HfZrCrN3 in Imm2; PBE (remark: doubtful); average DOS within approximately ±0.2 eV of the Fermi level 0.448 states/eV per atom
tin diselenide (SnSe2), freestanding sheet, biaxial strain ε∥ = +2%; RPBE; ionisation energy 5.95 eV
NbBi in I41md, ε_biax = +0.8% in the (001) plane; PBE (remark: without LO-TO splitting); highest optical phonon frequency at Γ 197 cm⁻¹
cubic cesium lead bromide in Pm-3m, [001]–[110] shear strain: +1.8%; CHGNet 0.3.0 (machine-learned potential) (remark: doubtful: a reported test of magnetic order or of stability may not show what is said of it); lowest optical phonon frequency at Γ (imaginary shown as negative) -25.81 cm⁻¹